Computed values

formula & case & method & remark & number of contacts from film Hf to electrode Sr, normalized by interface area [per nm²] & shortest distance from a film hafnium atom to an electrode strontium atom [Å] & average length of interfacial contacts between Hf atoms of the film and Sr atoms of the electrode [Å] \\
\hline
short-circuited metal-ferroelectric-metal stack of orthorhombic Pca2_1 Hf0.5Zr0.5O2(001) with SrO-terminated SrVO3(001) on both sides & 8 cation planes thick, ordered alloy, cubic perovskite SrVO3 strained to fit the film, abrupt single-domain model, polarization counted from cubic fluorite, at the interface that the polarization points away from & r2SCAN+rVV10 & not checked against measurements; the electrode is strained by up to 6.8% & 15.1 & 3.72 & 3.99 \\